DFT results

According to DFT-r2SCAN, As at infinite dilution in nickel digermanide (Cmcm, No. 63) has an E_sol(As_Ge) of -0.18 eV, a solution energy of As on the Ge site at saturation of -0.03 eV and an As_Ge defect relaxation volume ΔV_rel of 0.5 Å³.